## InSeO3F (P21/m)
LDA results
hole eff. mass (directional harmonic avg.): 1.500 m_e

## CrMo4V4(110) (I4/mmm, no. 139), 6.4 Å film
HSE06 results
computed band-gap energy: 0.00 eV